First-principles data

With r2SCAN molecular dynamics, we obtain for the recoil ejection of Br from the surface of (110)-oriented molybdenum with 1.2 × 10¹⁴ bromine atoms/cm² added to its bare surface (outermost Br atom with 3 Br-Mo bonds to the surface, 4.379 eV recoil along the outward surface normal, 0.84 nm² cell, 0 K, single trajectory) a rise of the Br (at 16.61 fs) of 0.53 Å, a rise of the Br (at 35.69 fs) of 1.06 Å, a rise of the Br (at 54.23 fs) of 1.50 Å, a rise of the Br (at 80.84 fs) of 2.03 Å, a rise of the Br (at 113.35 fs) of 2.56 Å and a rise of the Br (at 149.35 fs) of 3.06 Å.